Simulation summary

As<sub>4</sub>Te<sub>4</sub>SeS in P2/m, #10; LDA; formation energy: -0.10 eV per atom
AuTaF<sub>6</sub> in P4<sub>2</sub>/mcm, #132; vdW-DF (remark: doubtful: it includes the strain energy of another functional's geometry); formation energy: -2.77 eV per atom